Calculated properties

When Sc4AsTeSe3 [P1] (Cm order) is calculated with r2SCAN+SOC, the DOS within ~0.4 eV of EF is 0.352 states/eV per atom.
When Ca2Ir4ZnSi3 [P-4m2] is calculated with hybrid DFT (HSE06), the volume per atom is 17 Å^3/atom.
We ran DFT (LDA) on WC [F-43m] (remark: doubtful: it includes the strain energy of another functional's geometry) and found that its relative energy vs. the P4/nmm polymorph is 338.3 meV atom⁻¹.
When TaFeNi2 [Amm2] is calculated with PET-OMat-S (machine-learned potential), the Hill shear modulus is 79.52 GPa, the modulus of elasticity (Hill average) is 210.6 GPa, the isotropic Poisson ratio (VRH) is 0.324, the isotropic aggregate VP is 5.052 km s⁻¹, the shear sound speed (polycrystalline) is 2.577 km s⁻¹ and the ΘD (elastic) is 372.6 K.
We ran HISS on C10H10Cl4N2Pt [C2/m] (at 2 GPa) and found that its theoretical minimum direct energy gap is 2.638 eV.
When Mg2ZnHgSSe3 [Pm] (at 1 GPa) is calculated with hybrid DFT (HSE06), the volume per atom is 25 Å^3/atom.
When Fe2Co2Ni [R3m] is calculated with EAM (force field), the K0 is 146 GPa.
We ran DFT (r2SCAN) on Zr4Ir4Si3Ge [Pm] and found that its DOS within ~0.4 eV of EF is 0.508 states/eV per atom.